{"formula": "non-crystalline In-Zn oxide of metal composition In:Zn = 1:1", "case": "Zn atom (bonded to 5 O; to 4 O without the defect; 3.07 Å from the defect) at an O vacancy (charge +2; the missing O was bonded to 2 In and 2 Zn; nearest metals Zn at 2.3 Å, In at 2.5 Å, In at 2.7 Å, Zn at 3.1 Å and Zn at 3.2 Å)", "xc": "HSE06 on r2SCAN geometries", "remark": "such values missed their lab check; a learned potential made the glass", "⁶⁷Zn quadrupolar coupling constant C_Q [MHz]": 13.4}
{"formula": "aqueous Ge-O scission with HCl as the etching species (GeCl(OH)2-OGeH3 cluster for GeO2)", "case": "associative mechanism, 3 additional explicit waters, preformed etchant complex at 1 mol/L", "xc": "ωB97M-V/SMD//B3LYP-D4", "remark": "this method missed its lab check", "ΔE_elec of the product complex vs. separated reactants [kJ/mol]": -37.9}